First-principles data

a Nb (110) (Im-3m)/CaSnO3 (001) (Pnma) stack was studied in r2SCAN+rVV10 with HSE06 band edges (remark: this method failed a lab check: a barrier's change between two metals on one substrate), where its electron injection barrier equals 0.04 eV and its hole injection barrier equals 4.17 eV. Within r2SCAN with HSE06 band edges, TaIr3 in contact with AlAs (001) (remark: this method failed its lab check) is found to have an electron injection barrier of 0.91 eV and a hole injection barrier of 1.09 eV.